1. diamond cubic Si, substitutional tantalum atom, charge 0, spin 1/2, about D2d symmetry, nucleus: Si with 4 Si at 2.35 to 2.36 Å, 3.9 Å from the atom with the most spin, mean of 8 alike: HSE06 hybrid DFT (remark: the isotropic part lacks core polarization) isotropic ²⁹Si hyperfine coupling a -31.7 MHz, axial ²⁹Si hyperfine coupling b (A∥ = a + 2b) -1.20 MHz